DFT results

orthorhombic Ag2AuPS4 (space group Fmm2, No. 42) | r²SCAN shifted to the HSE06 gap | refractive index n along [100] at λ = 589 nm 2.92 | RI at 589 nm (along b) 2.71 | real part of the refractive index for E ∥ c at 589 nm 2.69
tetragonal Co2ZnGa5 (space group P42/m, No. 84) | r2SCAN | magnetic polarization J 0.087 T | Fermi-level spin polarization -15 %